DFT results

1. reaction between HF and Si(OH)3(OSiF(OH)2) in water yielding two equivalents of SiF(OH)3, undissociated molecules at 1 mol/L in pure water, no explicit solvent: r2SCAN-D4/SMD//B3LYP-D4 (remark: checked against only a few measurements; the continuum hydrates HF too weakly) G(products) − G(reactants) at 25 °C -34.7 kJ mol⁻¹
2. short-circuited MIM structure (insulator: wurtzite Al0.86Sc0.14N(0001), electrodes: WSi2(110)), 8 cation planes thick, ordered alloy with zigzag chains of the rarer cation, tetragonal WSi2 strained to fit the film, abrupt single-domain model: r2SCAN+rVV10 (remark: not checked against measurements; the electrode is strained by up to 7.7%; an electrode reconstructed) polarization along the film normal for the mid-film geometry at zero electric field, with respect to the layered hexagonal structure 125.4 μC/cm², D-field in the middle of the film 126.5 μC/cm², out-of-plane strain ε33 at the film's midplane (reference: bulk at the same in-plane lattice) 0.2 %